PBE predicts that ordered AlAs0.5P0.5 (space group P-4m2, #115) (remark: doubtful) has an average electronic part of the relative permittivity of 8.797 and a n∞ (orientational average) of 2.966.

PBEsol predicts that ordered Cs0.25Rb0.75Cl (space group Im-3m, #229) has an average electronic part of the relative permittivity of 2.807, a n∞ (orientational average) of 1.675 and a birefringence Δn (ne − no) of 0.000.

PBEsol gives AlScLuYO6 (space group R3, #146) an average electronic part of the relative permittivity of 4.343, a n∞ (orientational average) of 2.084 and a birefringence Δn (ne − no) of -0.078.

PBEsol predicts that ordered Si2.5Ge0.5N4 (space group I-4, #82) has an average electronic part of the relative permittivity of 4.880, a n∞ (orientational average) of 2.209 and a birefringence Δn (ne − no) of 0.000.

PBEsol predicts that ordered InSe0.25S0.75 (space group Pm, #6) has an average electronic part of the relative permittivity of 11.35 and a n∞ (orientational average) of 3.368.

PBE predicts that CsKRb2I2Br2 (space group I-4m2) has an average electronic part of the relative permittivity of 2.587, a n∞ (orientational average) of 1.608 and a birefringence Δn (ne − no) of -0.006.

PBEsol gives ordered SnMo0.5W0.5O5 (space group Pm, #6) an average electronic part of the relative permittivity of 3.929 and a n∞ (orientational average) of 1.982.

PBEsol predicts that Na2TaNbO6 (space group R3) has an average electronic part of the relative permittivity of 5.412, a n∞ (orientational average) of 2.326 and a birefringence Δn (ne − no) of -0.019.